Computed values

[HSE06] monoclinic Pd2AlSn in #14, uniaxial strain ∥ [001]: -2.4%, transverse dimensions constant: uniaxial stress, positive in tension = -4.893 GPa
[r2SCAN] rhombohedral CuInSn6 in #148, ε_[1-100] = -3.6%, uniaxial: uniaxial stress, positive in tension = 0.831 GPa
[SevenNet-0 (machine-learned potential)] rhombohedral LaFeO3, ε_[11-20] = +2%, uniaxial: uniaxial stress, positive in tension = 4.980 GPa
[PBEsol] orthorhombic CdZnSnO4 in #51, uniaxial strain ∥ [001]: -3%, transverse dimensions constant: uniaxial stress, positive in tension = -6.274 GPa
[r2SCAN] ScNiGa in P-62m, +1.5% uniaxial strain along [1-100]: uniaxial stress, positive in tension = 1.685 GPa
[rMS-RPBEl] Lu3ScSb4 in Pm-3m, +1.5% uniaxial strain along [111]: uniaxial stress, positive in tension = 1.406 GPa
[BEEF-vdW] trigonal Ga6TeSe2S3 in #156, uniaxial strain ∥ [1-100]: +1.5%, transverse dimensions constant: uniaxial stress, positive in tension = 1.188 GPa
[r2SCAN] Ca2Ti2SnO8 in C2/m, +3% uniaxial strain along [001], other dimensions held: uniaxial stress, positive in tension = 7.548 GPa
[HSE06+D3] hexagonal LuHI2 in #194, ε_[11-20] = -0.8%, uniaxial (remark: doubtful: the cell may not be fully relaxed): uniaxial stress, positive in tension = -0.712 GPa
[PBEsol] cubic FeIr3 in #221, ε_[001] = -1.6%, uniaxial: uniaxial stress, positive in tension = -6.203 GPa
[r²SCAN+D3(BJ)] triclinic C10H18Br2N4S2Sn in #2, uniaxial strain ∥ [010]: +2.4%, transverse dimensions constant: uniaxial stress, positive in tension = 0.470 GPa
[EAM (force field)] Co6PtPd in P4/mmm, +3.6% uniaxial strain along [110], other dimensions held: uniaxial stress, positive in tension = 9.118 GPa
[r2SCAN] tetragonal TiCr5Ga2 in #115, ε_[100] = -1.5%, uniaxial (remark: doubtful): uniaxial stress, positive in tension = -2.825 GPa
[PBEsol] tetragonal Al3Cu4 in #139, ε_[001] = -0.5%, uniaxial (remark: doubtful): uniaxial stress, positive in tension = -0.827 GPa
[r2SCAN] PtSn4-type IrSn4, ε_[001] = +2%, uniaxial: uniaxial stress, positive in tension = 2.307 GPa
[PBEsol] tetragonal Sc2Cu2Ga in #127, uniaxial strain ∥ [110]: +2.4%, transverse dimensions constant: uniaxial stress, positive in tension = 3.366 GPa
[r2SCAN] tetragonal LaGa6Al in #123, ε_[110] = +1%, uniaxial: uniaxial stress, positive in tension = -0.345 GPa
[r²SCAN+SOC] tetragonal ordered LaPd2Ga0.5Al1.5 in #115, ε_[001] = -3.6%, uniaxial: uniaxial stress, positive in tension = -2.284 GPa
[PBEsol] cubic Y2MnS4 in #227, ε_[001] = +3%, uniaxial: uniaxial stress, positive in tension = 1.770 GPa
[rev-vdW-DF2] trigonal ordered SnW0.5Mo0.5S4 in #156, ε_[1-100] = -0.5%, uniaxial: uniaxial stress, positive in tension = -0.894 GPa
[LDA] cubic Zr3InN in #221, ε_[001] = -3%, uniaxial: uniaxial stress, positive in tension = -3.359 GPa
[PBEsol] tetragonal CrAu2 in #139, ε_[001] = -1.2%, uniaxial: uniaxial stress, positive in tension = -2.002 GPa
[PBEsol] monoclinic ordered Ga0.5In1.5NSb in #6, uniaxial strain ∥ [001]: +2.4%, transverse dimensions constant: uniaxial stress, positive in tension = 1.889 GPa
[r2SCAN] YbPt5 in P6/mmm, +2.4% uniaxial strain along [0001]: uniaxial stress, positive in tension = 7.443 GPa
[r²SCAN+rVV10] triclinic C32H16B2Co2O8 in #2, uniaxial strain ∥ [100]: +3.6%, transverse dimensions constant (remark: doubtful: the cell isn't fully relaxed): uniaxial stress, positive in tension = 0.386 GPa
[r²SCAN+D3(BJ)] AuCl3 in P21/c, -1.5% uniaxial strain along [100]: uniaxial stress, positive in tension = -0.241 GPa
[PBEsol] tetragonal Au2Ag2Ga in #127, ε_[110] = -3%, uniaxial (remark: doubtful: two programs disagree under PBEsol): uniaxial stress, positive in tension = -2.652 GPa
[PET-OMat-S (machine-learned potential)] rhombohedral Ba2IrNiZn6 in #166, ε_[1-100] = -2%, uniaxial: uniaxial stress, positive in tension = -0.611 GPa
[r2SCAN] Nb6InGa in Pm-3, -1.2% uniaxial strain along [111]: uniaxial stress, positive in tension = -1.306 GPa
[HSE06] triclinic C24H56BiI9N4 in #2, ε_[010] = +3%, uniaxial (remark: doubtful: the cell may not be fully relaxed): uniaxial stress, positive in tension = 0.103 GPa
[PET-MAD-S 1.6+D3(BJ) (machine-learned potential)] triclinic C6H11NO2 in #2, ε_[010] = +1%, uniaxial (remark: doubtful: a label or description may not fit the structure that was computed): uniaxial stress, positive in tension = 0.062 GPa
[PBEsol] hexagonal La3TiSb5 in #193, ε_[11-20] = -1%, uniaxial: uniaxial stress, positive in tension = -0.936 GPa